When Ag2Tl2S3Te [P1] is calculated with PBEsol, the volume per atom is 26.9 Å³/atom.
We ran vdW-DF2 on F substituting for O (next to 2 Ta) in Ba3ScTa2O9 [P-3m1] (1 in 18) and found that its density of states within about 0.4 eV of the Fermi energy is 0.281 states/eV per atom.
We ran PBEsol on a neutral Ca-on-Cu antisite defect (Ca_Cu) (5-fold site) in tetragonal Cu2CaP2 [P4/nmm, #129] (periodic cell with 30 atoms) and found that its density of states within about 0.4 eV of the Fermi energy is 0.238 states/eV per atom.
When a neutral Ga-on-Al antisite defect (Ga_Al) (site 2 of 5) in monoclinic Al5GaAs3Sb3 [Cm, #8] (periodic cell with 24 atoms) is calculated with r2SCAN, the mean outward NN displacement Δr around the defect is -0.010 angstrom and the maximum host-atom displacement Δr_max is 0.019 angstrom.
When Sc3Cu3SeS5 [P31m] is calculated with PBEsol, the direction-averaged hole mass mh (harmonic mean) is 0.425 mₑ, the G_VRH is 38.04 GPa, the Young's modulus E in the Hill approximation is 100.5 GPa, the highest phonon frequency at q = 0 for the cell used in the calculation is 363.1 cm⁻¹, the mixing energy relative to ScCuSe2 and ScCuS2 in the P3m1 structure is 4.720 meV/atom and the Poisson's ratio (Hill) is 0.321.
When a neutral Ta vacancy (V_Ta) (site 3 of 5) in trigonal Nb3Ta5C2N2 [P3m1, #156] (periodic cell with 48 atoms) is calculated with rMS-RPBEl, the density of states within about 0.4 eV of the Fermi energy is 0.399 states/eV per atom.
We ran HSE06 on Ba4Sr5Ir [I4/mmm] and found that its density of states within about 0.4 eV of the Fermi energy is 0.885 states/eV per atom.
When tetragonal InRh2Ta2 [I4/mmm, #139] is calculated with PBEsol, the lowest optical-branch frequency at the BZ center (negative for an imaginary mode) is 90.45 cm⁻¹.
When orthorhombic Ir2SrBa [Pmc21, #26] is calculated with r2SCAN, the mean Sr–neighbor distance (13 nearest neighbors) is 3.636 angstrom.
When trigonal Cu6Ca3As3Sb2P [P31m, #157] is calculated with r2SCAN, the calculated density is 5.505 g/cm³, the average nearest-neighbor distance ⟨dNN⟩ is 2.496 angstrom, the a-axis lattice constant is 7.218 angstrom, the lattice constant c is 6.692 angstrom, the mean Sb–neighbor distance (4 nearest neighbors) is 2.578 angstrom and the mean P–neighbor distance (4 nearest neighbors) is 2.283 angstrom.
We ran PET-OMat-S (machine-learned potential) on the (10-10) facet of trigonal Nb2C [P-3m1, #164] (t_film = 8.1 Å) and found that its surface energy per unit area is 2.74 J/m^2.
We ran r2SCAN on orthorhombic Bi2CoScZr2Hf3 [Ama2, #40] and found that its volume per atom is 21.6 Å³/atom.
We ran HSE06 on the neutral Ge self-interstitial (Ge_i) in monoclinic Sn2Ge13Si [Cm, #8] (periodic cell with 32 atoms) and found that its density of states within about 0.4 eV of the Fermi energy is 0.077 states/eV per atom.
We ran r2SCAN on Ni substituting for Cu in Rh4CuAl3 [Pmmm] (1 in 4) and found that its substitutional energy is 0.25 eV.
We ran TASK on a two-dimensional crystal of hexagonal SnAt2 [P63mc, #186] (number of layers: 3) and found that its average electron effective mass is 0.22 mₑ.
When a two-dimensional crystal of orthorhombic BiZnCu [Cmcm, #63] (number of layers: 2) is calculated with rVV10 (remark: doubtful: the k-mesh, or the interpolation on it, may be too coarse), the energy of cleavage is 0.51 J/m^2.
When Fe-site Ta (Ta_Fe) in cubic AlFe [Pm-3m, #221] (1 out of 16) is calculated with optB86b-vdW (remark: doubtful: it includes the strain energy of another functional's geometry), the substitutional energy is 1.24 eV.
When Ni-site Au (Au_Ni) in hexagonal NiCo [P-6m2, #187] (x_Au = 8.33%) is calculated with PBEsol, the a-axis lattice constant is 2.473 angstrom, the lattice constant c is 4.038 angstrom, the average of the 12 shortest interatomic distances from the doping site is 2.533 angstrom and the relative change in volume per atom is 2.857 %.
When rhombohedral WTa2HfC4 [R3m, #160] is calculated with PET-OMat-S (machine-learned potential), the bulk modulus B0 is 305 GPa.
When a neutral vanadium vacancy (Vac_V) (site 2 of 3) in orthorhombic Mn2Cr3V3 [Pmmm, #47] (32-atom cell, μi = μi(pure element)) is calculated with HSE06 (remark: doubtful: it includes the strain energy of another functional's geometry), the formation enthalpy is 5.25 eV.
When a neutral In vacancy (V_In) (site 5 of 6) in monoclinic In3PAs2 [Cm, #8] (periodic cell with 36 atoms) is calculated with B1WC (remark: doubtful), the net spin magnetic moment per cell is 1.001 Bohr magnetons.
When rhombohedral NiCoV2Si2 [R-3m, #166] is calculated with PBEsol, the magnetic moment is 0.19 μB per atom.
We ran PET-MAD-S 1.6 (machine-learned potential) on a neutral Bi vacancy in Ba5BiAs2 [I4/mcm] (32-atom cell, from the pure elements) and found that its formation enthalpy is 3.97 eV.
When the (11-20) facet of rhombohedral Al3CuIr2Ru2 [R-3m, #166] (t_film = 6.3 Å) is calculated with PBEsol, the work function is 4.94 eV.